Calculations on Pd1 Y1 (space group Cmcm) with TASK (remark: not checked against measurements) yield a ballistic conductance per area (across the (111) plane) of 0.676 ×10¹⁵ S/m² and a ballistic conductance per area (mean over all planes) of 0.608 ×10¹⁵ S/m².
Calculations on Bi1 Pb3 Pt1 (space group P4_2/mnm) (r2SCAN structure) with HSE06 hybrid DFT (remark: without dispersion, so weakly bound layers or chains may lie too far apart) yield a ballistic conductance per area (across the (001) plane) of 0.433 ×10¹⁵ S/m², a ballistic conductance per area (across the (100) plane) of 0.282 ×10¹⁵ S/m², a ballistic conductance per area (across the (110) plane) of 0.277 ×10¹⁵ S/m², a ballistic conductance per area (across the (101) plane) of 0.422 ×10¹⁵ S/m² and a ballistic conductance per area (across the (111) plane) of 0.410 ×10¹⁵ S/m².
Calculations on B2 Ca1 Ir2 (space group Fddd) (r2SCAN structure, axes a < b < c) with r2SCAN meta-GGA yield a ballistic conductance per area (across the (001) plane) of 0.128 ×10¹⁵ S/m², a ballistic conductance per area (across the (100) plane) of 0.157 ×10¹⁵ S/m², a ballistic conductance per area (across the (010) plane) of 0.233 ×10¹⁵ S/m², a ballistic conductance per area (across the (110) plane) of 0.184 ×10¹⁵ S/m², a ballistic conductance per area (across the (101) plane) of 0.167 ×10¹⁵ S/m² and a ballistic conductance per area (across the (011) plane) of 0.203 ×10¹⁵ S/m².
With LAK, we obtain for TaNi2 (space group I4/mmm) (r2SCAN structure) (remark: the lattice has imaginary phonons at 295 K in one or more functionals) a ballistic conductance per area (across the (001) plane) of 0.431 ×10¹⁵ S/m², a ballistic conductance per area (across the (100) plane) of 0.541 ×10¹⁵ S/m², a ballistic conductance per area (across the (110) plane) of 0.598 ×10¹⁵ S/m², a ballistic conductance per area (across the (101) plane) of 0.535 ×10¹⁵ S/m² and a ballistic conductance per area (across the (111) plane) of 0.589 ×10¹⁵ S/m².
With r2SCAN+SOC, we obtain for Ga3 Ti2 (space group P4/m) (r2SCAN structure) a ballistic conductance per area (across the (001) plane) of 0.394 ×10¹⁵ S/m², a ballistic conductance per area (across the (100) plane) of 0.506 ×10¹⁵ S/m², a ballistic conductance per area (across the (110) plane) of 0.507 ×10¹⁵ S/m², a ballistic conductance per area (across the (101) plane) of 0.454 ×10¹⁵ S/m² and a ballistic conductance per area (across the (111) plane) of 0.469 ×10¹⁵ S/m².
Calculations on Pb3 Sr1 (space group Pm-3m) (r2SCAN structure) with r2SCAN+SOC (remark: the lattice has imaginary phonons at 295 K in one or more functionals) yield a ballistic conductance per area (across the (001) plane) of 0.226 ×10¹⁵ S/m², a ballistic conductance per area (across the (110) plane) of 0.248 ×10¹⁵ S/m² and a ballistic conductance per area (across the (111) plane) of 0.252 ×10¹⁵ S/m².
With HSE06 hybrid DFT, we obtain for ScRh3Si7 (space group R-3c) (r2SCAN structure) a ballistic conductance per area (across the (0001) plane) of 0.0507 ×10¹⁵ S/m², a ballistic conductance per area (across the (10-10) plane) of 0.0954 ×10¹⁵ S/m², a ballistic conductance per area (across the (11-20) plane) of 0.0937 ×10¹⁵ S/m² and a ballistic conductance per area (across the (10-11) plane) of 0.0938 ×10¹⁵ S/m².
With HSE06 hybrid DFT, we obtain for Ir1 Nb1 Si1 (space group Pnma) (r2SCAN structure, axes b < a < c) a ballistic conductance per area (across the (001) plane) of 0.130 ×10¹⁵ S/m², a ballistic conductance per area (across the (100) plane) of 0.140 ×10¹⁵ S/m², a ballistic conductance per area (across the (010) plane) of 0.168 ×10¹⁵ S/m², a ballistic conductance per area (across the (110) plane) of 0.160 ×10¹⁵ S/m², a ballistic conductance per area (across the (101) plane) of 0.136 ×10¹⁵ S/m² and a ballistic conductance per area (across the (011) plane) of 0.163 ×10¹⁵ S/m².
Calculations on As2 Sc3 (space group Pnma) (r2SCAN structure, axes b < a < c) with DFT (PBEsol) yield a ballistic conductance per area (across the (111) plane) of 0.298 ×10¹⁵ S/m².
With r2SCAN meta-GGA, we obtain for cubic Laves phase YIr2 (r2SCAN structure) a ballistic conductance per area (across the (001) plane) of 0.311 ×10¹⁵ S/m², a ballistic conductance per area (across the (110) plane) of 0.294 ×10¹⁵ S/m² and a ballistic conductance per area (across the (111) plane) of 0.295 ×10¹⁵ S/m².
Calculations on B4 Rh5 Sr2 (space group Fmmm) (r2SCAN structure, axes a < b < c) with r2SCAN meta-GGA yield a ballistic conductance per area (across the (111) plane) of 0.400 ×10¹⁵ S/m².
Calculations on Ba1 Mg1 Si1 (space group P4/nmm) (r2SCAN structure) with LAK (remark: its Fermi surface is small, so slight doping could change this greatly) yield a ballistic conductance per area (across the (001) plane) of 0.0280 ×10¹⁵ S/m², a ballistic conductance per area (across the (100) plane) of 0.0474 ×10¹⁵ S/m², a ballistic conductance per area (across the (110) plane) of 0.0447 ×10¹⁵ S/m², a ballistic conductance per area (across the (101) plane) of 0.0427 ×10¹⁵ S/m² and a ballistic conductance per area (across the (111) plane) of 0.0432 ×10¹⁵ S/m².